{"compound": "rhombohedral Rh-In compound Rh₃In₄", "space_group": "R3̄m, #166", "method": "r²SCAN", "width of hyperbolic range [eV]": 0.00, "mean interband ε2 from 800 to 2500 nm": 25}
{"compound": "Ba2AlWO6", "space_group": "I4/mmm", "method": "r2SCAN+U", "volume [Å³/atom]": 12.6}
{"compound": "hexagonal niobium cobalt boride NbCoB", "space_group": "P6̄2m, #189", "method": "r²SCAN", "net moment [μB/atom]": 0.00}
{"compound": "TlAgRuF6", "space_group": "C2", "method": "r²SCAN", "electrons per atom (filled shells, Tl 6s)": 1.9, "band centre from the valence band top (filled shells, Tl 6s) [eV]": -3.32, "electrons per atom (filled shells, Tl 6p)": 0.3, "band centre from the valence band top (filled shells, Tl 6p) [eV]": -5.00, "electrons per atom (filled shells, Ag 4d)": 9.9, "band centre from the valence band top (filled shells, Ag 4d) [eV]": -1.67}
{"compound": "NpTeCl", "space_group": "Pmmn", "method": "r2SCAN+rVV10", "volume [Å³/atom]": 35.4}
{"compound": "monoclinic cesium cadmium vanadium oxide CsCdVO₄", "space_group": "P2₁, #4", "method": "r²SCAN", "mean Bader charge (Cs) [e]": 0.89, "mean Bader charge (Cd) [e]": 1.34, "mean Bader charge (V) [e]": 2.25, "mean Bader charge (O) [e]": -1.12}
{"compound": "trigonal cesium strontium holmium chloride CsSrHoCl₆", "space_group": "P312, #149", "method": "r2SCAN+rVV10", "mean electron mass [m_e]": 4.00}
{"compound": "Ca3WO5Cl2", "space_group": "Pnma", "method": "r2SCAN + spin-orbit coupling", "r2SCAN gap with the coupling [eV]": 3.90}
{"compound": "YB", "space_group": "Pnma", "method": "r²SCAN", "computed band gap [eV]": 0.00}
{"compound": "monoclinic rubidium thallium fluoride RbTl₂F₈", "space_group": "C2/m, #12", "method": "r²SCAN", "energy above hull [meV/atom]": 6, "cohesive energy [eV/atom]": 3.13, "density [g/cm³]": 6.69, "formation energy with spin-orbit coupling [eV/atom]": -2.024}
{"compound": "hexagonal Zr-Ta-Ni compound ZrTaNi₆", "space_group": "P6̄m2, #187", "method": "r²SCAN", "absorption of a small sphere in water (400 to 700 nm) [μm²/μm³]": 8.9, "absorption of a small sphere in water (700 to 1350 nm) [μm²/μm³]": 2.4}
{"compound": "MgHf2Au2", "space_group": "P4/mbm", "method": "r²SCAN", "colour CIELAB (L*)": 79, "colour CIELAB (a*)": 4, "colour CIELAB (b*)": 2, "colour CIELAB (C*)": 5}
{"compound": "tetragonal yttrium iridium phosphide YIrP", "space_group": "I4₁md, #109", "method": "r²SCAN", "interband ε2 (3 eV)": 9.5, "interband ε2 (5 eV)": 8.2}
{"compound": "cubic barium yttrium ruthenium oxide Ba₂YRuO₆", "space_group": "Fm3̄m, #225", "method": "r²SCAN", "electrons per atom (filled shells, Ba 5p)": 5.9, "band centre from the valence band top (filled shells, Ba 5p) [eV]": -11.38, "electrons per atom (filled shells, Y 4d)": 1.4, "band centre from the valence band top (filled shells, Y 4d) [eV]": -3.22, "electrons per atom (filled shells, Ru 4d)": 5.5, "band centre from the valence band top (filled shells, Ru 4d) [eV]": -4.22}
{"compound": "Sc2Pd4GaSi", "space_group": "Amm2", "method": "r²SCAN", "permittivity at 633 nm (ε1)": -0.30, "permittivity at 633 nm (ε2)": 17}
{"compound": "Li3SbS3", "space_group": "Pna21", "method": "r²SCAN", "computed least direct gap [eV]": 2.79, "computed band gap with spin-orbit coupling [eV]": 2.66}